Ru$_{\mathrm{i}}$ in sphalerite (ZnS) (in the growth that favours it most, with chemical potentials relative to the elements of 0 eV for Ru) was studied in r2SCAN with HSE06 band edges (remark: a lower state may be missing; an unsure finite-size correction; not checked against measurements), where its formation energy (charge +3, Fermi level at VBM) equals 1.26 eV. Within ωB97M-V/C-PCM//B3LYP-D4, hydrolytic W–N bond scission by H2O in aqueous solution (oxidised tungsten nitride surface modelled as a WO$_2$(OH)-NHWO$_2$OH cluster) (3 further explicit waters, in pure water, hydrolysis) (remark: this method missed its lab check; includes the metal's uptake of water; the metal may hold too few waters; forms with a further bridge, which can be much lower, were left out) is found to have a ΔG(separated reactants → reactant complex) at 25 °C of -86.6 kJ/mol, a free energy change from the separate reactants to the W-N bond-breaking transition state at 25 °C of -53.7 kJ/mol and a Gibbs free energy of the product complex relative to the separated reactants at 25 °C of -118.0 kJ/mol. Within r2SCAN molecular dynamics, one impact of a neutral 15 eV Ar atom on chlorinated m-HfO$_2$($\bar{1}$11) with 2.3 on-top Cl and 6.9 bridge-site Cl per nm² (incident along the normal, aimed at a point 0.1 Å from the highest atom, which is Cl, on a line that passes 0.07 Å from Cl 2.1 Å above the top and 0.70 Å from Hf 0.2 Å below the top, slab at 0 K, depths below the host's highest atom, negative above it) (remark: one trajectory, not a mean) is found to have a depth of the impinging particle after 1.3 fs of simulation time of -5.84 Å, a depth of the impinging particle after 8.9 fs of simulation time of -5.19 Å, a depth of the impinging particle after 16.6 fs of simulation time of -4.55 Å, a depth of the impinging particle after 26.1 fs of simulation time of -3.86 Å, a depth of the impinging particle after 29.8 fs of simulation time of -3.68 Å and a depth of the impinging particle after 64.9 fs of simulation time of -3.71 Å. Within RPBE//r2SCAN+rVV10, the reaction BCl3(g) → BCl2* + Cl* (dissociative adsorption) at the two atoms of one dimer (bare Ge and bare Ge) on otherwise Cl-covered Ge(001) with a (2×1) reconstruction (2.56 nm² cell) (remark: r2SCAN+rVV10 missed its lab check on barriers; a barrierless path may exist) is found to have an activation energy from the adsorbed state of 0.27 eV, an E$_{TS}$ − E(separated reactants) of 0.52 eV, a reverse activation barrier E$_a$(rev) of 0.46 eV and an energetic span δE, max(E$_j$ − E$_i$) with state j after state i of 0.52 eV. Ca-doped polar orthorhombic Hf$_{0.5}$Zr$_{0.5}$O$_2$ (Pca2₁) with Ca on 6.25% of cation sites and charge-compensating vacancies on 3.12% of O sites ((001) film at +2% biaxial strain, one quasi-random Hf15Zr15Ca2O62 cell, uniform polarization reversal with the polar and spacer layers swapping roles) was studied in r2SCAN+rVV10, where its V$_{TS}$ per cation equals 34.90 Å^3 and its calculated band gap (at the transition state) equals 3.96 eV. Within r2SCAN+rVV10, o-ZrO$_2$ (Pca2₁, polar) (clamped to the polar phase's (101) plane at 0% biaxial strain, in its own lowest orientation) (remark: not checked against measurements) is found to have a pseudocubic lattice parameter, shortest axis of 5.061 Å, an intermediate-length cell edge in the pseudocubic setting of 5.083 Å and a largest pseudocubic lattice parameter of 5.271 Å. Within rev-vdW-DF2, S in place of one Si atom 0.4 Å below the Si-terminated ZrSi2(021) surface (axes c < a < b) (remark: this method missed its lab check on pure metals) is found to have a S_Si defect formation energy with chemical potentials from gas-phase H$_2$S minus H$_2$ for S and the elemental solid for Si of -1.69 eV and a segregation energy relative to the equivalent site 5.3 Å below the surface (negative if this site is favored) of -1.55 eV. the aqueous cleavage of the Si-C bond of the corner unit Si(OH)-CH$_2$ of the Si$_4$(CH$_2$)$_6$ cage, H-terminated at its other corners (cluster model of SiC), by OH⁻ (3 further explicit waters, etchant at 1 mol/L, associative path) was studied in ωB97M-V/SMD//B3LYP-D4 (remark: this method missed its lab check; the change with temperature is unreliable), where its Gibbs energy of activation at 80 °C taken as the largest increase from the reactants or any preceding minimum equals 136.0 kJ/mol and its log₁₀(k$_{TST}$/s⁻¹) per bond (80 °C, [etchant] = 1 M) equals -7.2. Within r2SCAN meta-GGA, an O atom (bonded to 2 In and 1 Ga at 1.83 to 2.15 Å) in amorphous indium gallium oxide with an atomic In:Ga ratio of 3:1 (defect-free, quenched sample 5) (remark: such values missed their lab check; a learned potential made the glass) is found to have a ¹⁷O QCC (C_Q) of 5.42 MHz and an asymmetry parameter of the nuclear quadrupole interaction of 0.42. interstitial F in the subsurface of Al/Ru-terminated RuAl(110) (the most weakly bound atom of an adsorbed layer of 5.3 F atoms/nm² (4 per cell), with the others left on the surface, most stable site 2.15 to 4.3 Å deep) was studied in r2SCAN+rVV10 on rescaled rev-vdW-DF2 geometries (remark: the same calculation in rev-vdW-DF2 missed its lab check on pure metals; the slab may have a lower magnetic state; metastable, as a structure with a displaced host atom lies over 1 eV lower), where its energy relative to adsorbed F equals 3.93 eV. Within r2SCAN on r2SCAN+rVV10 geometries, an I atom (bonded to Ti of the surface) of reacted HI (split into I (on Ti) and H (on Ti)) on bare TiN(100) (coverage 0.86 per nm²) (remark: other products may be lower) is found to have a Bader effective charge of iodine in the ground state of -0.65 e, a final-state Bader charge of I, including the core-hole charge of -0.01 e and a Bader electron gain ΔN of the adsorbate in response to core ionization (overestimates the transferred charge) of 0.36. Within rev-vdW-DF2, NH$_2$ adlayer on Al-terminated Ni$_2$Al$_3$(10$\bar{1}$1) (1.21 nm² cell) (remark: the surface itself rearranges) is found to have a Φ at 10.8 adsorbates per nm² of 2.48 eV, a mean net charge per adsorbate from Bader analysis, coverage 10.8 per nm² of -0.86 e, a Φ at 11.6 adsorbates per nm² of 2.43 eV, a mean net charge per adsorbate from Bader analysis, coverage 11.6 per nm² of -0.86 e, a Φ at 13.2 adsorbates per nm² of 2.63 eV and a mean net charge per adsorbate from Bader analysis, coverage 13.2 per nm² of -0.85 e. Within HISS, interstitial H near the interface of amorphous La2O3 on amorphous SiO2 (1.8 Å into the amorphous La2O3 from interface 2, bonded to 1 O at charge +1, bonded to 3 La at charge -1, Fermi level at the VBM of amorphous La2O3, against H2 molecules) (remark: one site in one model; the H stays a proton, with its electrons on the stack's own atoms; not converged with the cell's size; not checked against measurements) is found to have a formation energy of the 0 charge state of 1.07 eV. Within r2SCAN+rVV10 on r2SCAN geometries, cleavage through a sheet of Si on Al sites in the (01-12) plane of Al$_2$O$_3$ (#167) (corundum-type structure, 2.05 Si per nm² or 1 per 2 primitive cells of the plane, neutral cell, cut between atomic planes 1.35 Å apart, with O outermost on both sides) (remark: not checked against measurements) is found to have a change in rigid work of separation per Si atom relative to the pure crystal of -1.34 eV, a σ$_{max}$ of the rigid traction–separation curve (estimated at the r²SCAN peak position) of 42.0 GPa and a peak traction change Δσ$_{max}$/σ$_{max}$,0 relative to the pure crystal (estimated at the r²SCAN peak opening) of -5.4 %. Within r2SCAN meta-GGA, a nearest-neighbor Si$_{\mathrm{C}}$–F$_{\mathrm{i}}$ pair in 4H-SiC (in its lowest form at each charge) (remark: its two charges lie on unlike sites or axes; not checked against measurements) is found to have an ε(+/−) − E$_v$ of 1.14 eV, a pressure coefficient of the (+1/-1) transition level relative to the valence band maximum of 4 meV/GPa and a d[E$_C$ − ε(+1/-1)]/dP of -2 meV/GPa. Ca$_{\mathrm{Ga}}$ in beta-Ga$_2$O$_3$ (#12) (on the 4i site with 6 O neighbours at a mean 2.00 Å) was studied in HSE06 hybrid DFT, where its Ca dopant offset from the lattice site at q = +1 equals 0.08 Å. Within HSE06 on r2SCAN geometries, an O atom (bonded to 4 In; 3.81 Å from the defect) at interstitial H (charge +1; as a hydroxyl; nearest metals In at 2.6 Å, In at 2.7 Å, In at 2.8 Å, In at 2.9 Å and In at 3.0 Å) in amorphous indium zinc oxide with an atomic In:Zn ratio of 2:1 (remark: such values missed their lab check; a learned potential made the glass; the sign means little, as η is near 1) is found to have a ¹⁷O QCC (C_Q) of 2.52 MHz. adsorbed Al(CH$_3$) on the Al/Cu-terminated (001) facet of the η2 phase of CuAl (lattice parameters a > c > b) was studied in RPBE//rev-vdW-DF2 (remark: the same calculation in rev-vdW-DF2 missed its lab check), where its E$_f$ [reference phases: Al(s), CH$_4$(g), H$_2$(g)] equals 0.50 eV. The removal of one surface atom as AlI3(g) on initially bare Al(100), after adsorbing 3.1 I per nm² (1.27 nm² cell) was studied in RPBE//r2SCAN+rVV10 (remark: not checked against measurements; a rebuilt layer, which a real surface needn't reach; an upper bound), where its energy of removal at the most favourable site found, using surface ligands where any are needed equals 0.84 eV. Within DFT (PBEsol), a lone Pd adatom at a step of Cu(100) whose edge runs along a close-packed row (remark: the same calculation in r2SCAN+rVV10 missed its lab check on barriers) is found to have an activation energy for adatom hopping on the upper terrace of 0.760 eV, a barrier to adatom hopping along the ascending step edge, on the lower terrace side of 0.396 eV, an E$_a$ for step descent by hopping (initial state at the upper step edge) of 1.245 eV, an Ehrlich-Schwoebel (ES) barrier, hopping mechanism, as descent saddle minus terrace saddle of 0.471 eV, an E$_{ex}$ for descent of the step (from the upper edge) of 0.662 eV and an ESB for descent by exchange (descent transition state relative to terrace transition state) of -0.112 eV. Ar$_{\mathrm{i}}$ migration in Ru$_2$Al$_3$ (#139) was studied in RPBE on rescaled r2SCAN geometries (remark: not checked against measurements; the small cell strains the interstitial, raising its energy; the small cell strains the saddle, raising its energy; a lower path may have been missed), where its activation energy for migration in the (001) plane neglecting zero-point energy equals 0.45 eV and its diffusion barrier in the (001) plane with r2SCAN zero-point correction equals 0.45 eV. O-deficient, Al-doped monoclinic ZrO$_2$ (P21/c), 12.5% of cation sites holding Al and 3.12% of O sites empty for charge neutrality (clamped to the polar phase's (001) plane at -2% biaxial strain, in its own lowest orientation, one quasi-random Zr28Al4O62 cell) was studied in DFT (PBEsol) (remark: not checked against measurements), where its pseudocubic lattice parameter, shortest axis equals 4.919 Å, its intermediate-length cell edge in the pseudocubic setting equals 5.120 Å and its largest pseudocubic lattice parameter equals 5.310 Å. Within r2SCAN meta-GGA, the recoil ejection of Pt from the surface of Pt(110) without adsorbates (kick along the outward normal to the Pt atom, which has 7 Pt-Pt bonds to the surface and is outermost, 0.87 nm² cell at 0 K) (remark: this method missed its lab check on differences between elements' cohesive energies; r2SCAN probably overstates the slab's magnetism) is found to have a frozen-geometry removal energy E$_{rem}$ of neutral Pt of 6.08 eV. the reaction RhO(hfac)* → Rh(hfac)* + O* on Rh(100) (hfac: hexafluoroacetylacetonate) was studied in RPBE//rev-vdW-DF2 (remark: this method puts whole depositions too far uphill; a bond is so stretched that an adsorbate may be little more than its pieces), where its reaction energy E$_{rxn}$, non-interacting separate adsorbates equals 0.09 eV. The reaction O-Ni(C5H5)* + H2O → O-Ni(OH)* + CpH (co-reactant's ligand exchange; following O-H* + NiCp2 → O-Ni(C5H5)* + CpH; the grafted Ni is bonded to one O of the surface) on hydroxylated α-cristobalite SiO$_2$(101) with 4.9 single silanols per nm² (1.63 nm² cell) was studied in HSE06-D3(BJ)//r2SCAN+rVV10 (remark: r2SCAN+rVV10 missed its lab check on barriers; a higher saddle may lie on the way), where its activation energy from the adsorbed state equals 1.31 eV, its E$_{TS}$ − E(separated reactants) equals 0.52 eV, its reverse barrier from the adsorbed products equals 0.34 eV and its energetic span of the reaction path, desorption included (largest rise from any state to a later one) equals 1.42 eV. the aqueous cleavage of the Si-Si bond of Si(SiH3)F2-SiH3 (a cluster model of silicon) by F⁻ (4 further explicit waters, etchant at 1 mol/L, associative path) was studied in r2SCAN-D4/SMD//B3LYP-D4 (remark: this method missed its lab check; no saddle was found, so a constrained structure stands in for it), where its activation free energy from the separated reactants to the first transition state (Si–F bond formation) at 25 °C equals 26.5 kJ/mol and its G(TS2) − G(separated reactants) for the Si–Si bond-breaking step at 25 °C equals 46.7 kJ/mol. Cl$_{\mathrm{i}}$ migration in Ta$_2$C (#164) (at rest Cl takes a site of C and pushes that atom out, in the slowest direction, along [001]) was studied in r2SCAN+rVV10 + harmonic transition-state theory on rescaled r2SCAN geometries and vibrations (remark: not checked against measurements; the lowest interstitial has a host atom off its site, which may take a high barrier to reach; in the undisturbed crystal it would dissolve less, bind to vacancies more strongly and perhaps move faster; one saddle of the network is mostly a move of host atoms, with an assumed prefactor; one hop wasn't confirmed by a DFT saddle, so a barrier may be higher; most of the impurity would be trapped at vacancies, so a measured diffusivity would be lower; reaching this path from the most stable site may cost more), where its base-10 logarithm of the diffusivity D (m²/s) at 100 °C equals -57.7, its base-10 logarithm of the diffusivity D (m²/s) at 400 °C equals -35.1, its base-10 logarithm of the diffusivity D (m²/s) at 800 °C equals -24.6, its activation energy for diffusion from the Arrhenius slope at 400 °C equals 3.76 eV and its log10 of the diffusion pre-exponential factor D$_0$ (m²/s) at 400 °C equals -7.0. Within HSE06 ΔSCF on r2SCAN geometries, an O atom (neighbours Zn at 1.94 Å (which has 5 O), Zn at 1.94 Å (4 O), In at 2.15 Å (6 O), In at 2.28 Å (5 O)) in amorphous InGaZnO_x (In/Ga/Zn molar ratio 2/1/3) (defect-free, quenched sample 4) (remark: not checked against measurements; a learned potential made the glass) is found to have an O 1s chemical shift in binding energy, referenced to the average of all O sites in the defect-free film of -0.01 eV. Within r2SCAN meta-GGA, an O atom (bonded to 2 In and 1 Ga; 3.68 Å from the defect) at an O vacancy holding two H (charge +2; as one H on metal and a hydroxyl; the missing O was bonded to 2 In and 2 Ga; nearest metals Ga at 1.8 Å, Ga at 1.9 Å, In at 2.7 Å, In at 3.2 Å and Ga at 3.5 Å) in amorphous In-Ga oxide (In:Ga = 2:1) (remark: not checked against measurements; a learned potential made the glass; includes a lasting rearrangement of the glass; without the cell's charged background, about 0.2 eV higher per unit of positive charge; with the core hole its sign may differ) is found to have an initial-state oxygen 1s core-electron binding energy minus its mean value in the film without defects of -0.66 eV and an initial-state O 1s core-level shift (CLS) from the same atom's binding energy in the pristine structure of 0.05 eV. Within transition-state theory with Eckart tunneling on PBE0-D3(BJ)//ωB97X-D3(BJ), the gas-phase reaction Ru(acac)2(CO) + SiH3NHSiH3 → RuH(N(SiH3)2)(acac)2(CO) (second reactant: a molecular model of an imide bridge; surface modeled: silicon nitride; acac: acetylacetonate) (remark: not checked against measurements) is found to have a log₁₀ of the rate coefficient in cm³ molecule⁻¹ s⁻¹ at 100 °C in the high-pressure limit of -32.6, a log₁₀ of the rate coefficient in cm³ molecule⁻¹ s⁻¹ at 200 °C in the high-pressure limit of -29.1, a log₁₀ of the rate coefficient in cm³ molecule⁻¹ s⁻¹ at 300 °C in the high-pressure limit of -26.8 and a log₁₀ of the rate coefficient in cm³ molecule⁻¹ s⁻¹ at 400 °C in the high-pressure limit of -25.2. The reaction Si-N + H2 → Si-H + H-N of one molecule with one Si-N bond in vitreous Hf$_2$Si$_2$O$_5$N$_2$ (at one 1.69 Å bond picked as typical, with the attacked Si bonded to 2 O and 2 N, and the leaving N to 3 Si at angles of 120° and 151° to the bond, in the product) was studied in r2SCAN+rVV10 (remark: a learned potential made the glass; other bonds change too; the attacked bond doesn't fully break), where its net charge on the attacked Si by Bader partitioning equals 3.07 e, its q$_{Bader}$(leaving N) equals -2.01 e, its Bader charge q of the attacking H from the incoming molecule equals -0.67 e and its Bader charge of the transferred hydrogen equals 0.43 e. Within r2SCAN meta-GGA, Si$_{\mathrm{O}}$ in rutile SnO$_2$ (#136) is found to have an unpaired electron number in the q = +6 state of 0.0, an unpaired electron number in the q = +5 state of 1, an unpaired electron number in the q = +4 state of 0.0 and a local magnetic moment on the Si atom in charge state +5, within its PAW sphere of 0.00 μB.